Computed values

Calculations on the reaction [C6H6N]* + NiCp2 → C5H5* + [C6H6N]Ni(C5H5) (NiCp2 = bis(cyclopentadienyl)nickel) at a full inhibitor layer of aniline (bound by aniline → C6H6N* + ½ H2; 5.4 per nm²), less one molecule per cell, on bare Cu(111) (1.48 nm² cell) with rev-vdW-DF2//r²SCAN+rVV10 (remark: not checked against measurements; a higher saddle may lie on the way; a lower path may exist; an inhibitor lifts off the surface, over an unknown barrier; from a constrained structure, not a true saddle) yield an energy of the transition state with respect to the separated reactants of 2.77 eV and a reaction barrier from the adsorbed state of 3.29 eV. With rev-vdW-DF2//r²SCAN+rVV10, we obtain for the reaction SiH3(NSi2H6) → SiH3* + NSi2H6* at a full inhibitor layer of aniline (bound by aniline → C6H6N* + ½ H2; 4.5 per nm²), less one molecule per cell, on clean TiN(100) (surface cell area 1.78 nm²) (remark: not checked against measurements; the top may be a constrained point on the way into the layer) an energy of the transition state with respect to the separated reactants of -0.36 eV and a shift of the transition-state energy by the inhibitor, inhibited less uninhibited surface, each at its best site of 1.16 eV. Calculations on the reaction MoO2Br2 → MoO2Br2* (between the inhibitors) at a full inhibitor layer of butanethiol (bound by BuSH → C4H9S* + ½ H2; 6.1 per nm²), less one molecule per cell, on bare W(110) (1.48 nm² cell) with optB88-vdW//r²SCAN+rVV10 (remark: not checked against measurements; the inhibitors move aside, over an unknown barrier; the reference layer relaxed to a lower form; the top may be a constrained point on the way into the layer) yield an energy of the transition state with respect to the separated reactants of -0.45 eV. Calculations on the reaction Ru(EtCp)2 → C14H17Ru* + H* (by C-H scission; Ru(EtCp)2 = bis(ethylcyclopentadienyl)ruthenium) at a full inhibitor layer of (dimethylamino)trimethylsilane (bound by SiMe3(NMe2) → SiC5H14N* + ½ H2; 2.2 per nm²), less one molecule per cell, on pristine Ru(10-10) (surface cell area 0.92 nm²) with r²SCAN+rVV10 (remark: not checked against measurements; r2SCAN+rVV10's magnetism here may be an artefact) yield an energy of the transition state with respect to the separated reactants of -0.66 eV, a shift of the transition-state energy by the inhibitor, inhibited less uninhibited surface, each at its best site of 2.84 eV and an energy change of reaction from isolated reactants to adsorbed products of -1.74 eV. Calculations on the reaction [C4H9S]* + MoO2Cl2 → Cl* + [C4H9S]MoO2Cl* at a full inhibitor layer of butanethiol (bound by BuSH + OH* → C4H9S* + H2O; 3.8 per nm²), less one molecule per cell, on hydroxylated monoclinic HfO2(-111), with 2.3 terminal OH and 2.3 bridging OH per nm² (1.31 nm² cell) with HSE06-D3(BJ)//r²SCAN+rVV10 (remark: not checked against measurements; from a constrained structure, not a true saddle) yield an energy of the transition state with respect to the separated reactants of -1.41 eV and a reaction barrier from the adsorbed state of 0.79 eV. Calculations on the reaction [C2H5O]* + Ru(tmm)(CO)3 → [C2H5O]Ru(tmm)(CO)2* + CO (Ru(tmm)(CO)3 = tricarbonyl(trimethylenemethane)ruthenium) at a full inhibitor layer of ethanol (bound by EtOH + OH* → C2H5O* + H2O; 5.7 per nm²) on wurtzite CoO(0001) with 5.7 bridging OH per nm² (a model of cobalt's native oxide) (1.40 nm² cell) with rev-vdW-DF2//r²SCAN+rVV10 (remark: not checked against measurements; from a constrained structure, not a true saddle; this method nearly closes the oxide's gap) yield an energy of the transition state with respect to the separated reactants of 4.27 eV and a reaction barrier from the adsorbed state of 4.58 eV. With optB88-vdW//r²SCAN+rVV10, we obtain for the reaction OH* + Si(OH)(OtBu)3 → C12H27O4Si* + H2O (Si(OH)(OtBu)3 = tris(tert-butoxy)(hydroxy)silane) at a full inhibitor layer of (dimethylamino)trimethylsilane (bound by SiMe3(NMe2) + H* → SiC3H9* + C2H7N; 0.7 per nm²) on SiOCH model surface of methylated a-SiO<sub>2</sub> (2.8 Si-CH<sub>3</sub>/nm², 1.4 OH/nm²) (surface cell area 1.45 nm²) (remark: not checked against measurements; one patch of a glass that a learned potential made; the slab may have a lower form) an energy of the transition state with respect to the separated reactants of 0.57 eV, a reaction barrier from the adsorbed state of 1.85 eV, a shift of the transition-state energy by the inhibitor, inhibited less uninhibited surface, each at its best site of 0.43 eV, an energy change of reaction from isolated reactants to adsorbed products of 0.16 eV and a reaction energy from the separated reactants to the separated products of -0.04 eV. Calculations on the reaction [C2H3O2]* + MoO2(acac)2 → acac* + [C2H3O2]MoO2(acac)* (MoO2(acac)2 = bis(acetylacetonato)dioxomolybdenum) at a full inhibitor layer of acetic acid (bound by AcOH + OH* → C2H3O2* + H2O; 5.4 per nm²) on non-crystalline Al<sub>2</sub>O<sub>3</sub> with 7.2 surface OH groups per square nanometer (surface cell area 1.11 nm²) with optB88-vdW//r²SCAN+rVV10 (remark: not checked against measurements; a higher saddle may lie on the way; from a constrained structure, not a true saddle; one patch of a glass that a learned potential made; the reference layer relaxed to a lower form; the slab has a lower form) yield an energy of the transition state with respect to the separated reactants of 1.60 eV. With optB88-vdW//r²SCAN+rVV10, we obtain for the reaction Ru(tmm)(CO)3 → Ru(tmm)(CO)2* + CO* (Ru(tmm)(CO)3 = tricarbonyl(trimethylenemethane)ruthenium) at a full inhibitor layer of pyridine (bound by pyridine → C5H4N* + ½ H2; 4.2 per nm²), less one molecule per cell, on pristine Pt(111) (surface cell area 1.67 nm²) (remark: not checked against measurements; the inhibitors move aside, over an unknown barrier; the top may be a constrained point on the way into the layer) an energy of the transition state with respect to the separated reactants of -0.04 eV and a shift of the transition-state energy by the inhibitor, inhibited less uninhibited surface, each at its best site of 2.99 eV. Calculations on the reaction O-H* + RuO4 → O-RuO3(OH)* on OH-terminated hexagonal La<sub>2</sub>O<sub>3</sub>(0001) at a coverage of 10.0 OH nm⁻² (surface cell area 1.20 nm²) with HSE06-D3(BJ)//r²SCAN+rVV10 (remark: r2SCAN+rVV10 missed its lab check on barriers; the slab has a lower form; the surface has many forms, and lower ones may exist) yield an energy of the transition state with respect to the separated reactants of -0.20 eV.